First-principles data

Q: What does r2SCAN give for AsPd4Sn (#11)?
A: The magnetic moment is 0.00 μB per atom.

Task: estimate the r²SCAN+rVV10 result for Li2BaAu3 (P6/mmm).
Answer: magnetic moment 0.00 μB per atom

Q: What does r2SCAN give for AlB2-type B2Zr (#191)?
A: The magnetic moment is 0.00 μB per atom.

Task: estimate the r2SCAN result for AgAlHg2Te4 (#121).
Answer: magnetic moment 0.00 μB per atom

Task: estimate the r2SCAN result for Ge3InSr2 (#156).
Answer: magnetic moment 0.00 μB per atom

Q: What does r2SCAN give for CoGa4Sr (#51)?
A: The magnetic moment is 0.00 μB per atom.

Task: estimate the OFR2 result for Ti8GeSi7 (P-1).
Answer: magnetic moment 0.00 μB per atom

Task: estimate the r2SCAN result for Co2Ga (Pnma).
Answer: magnetic moment 1.02 μB per atom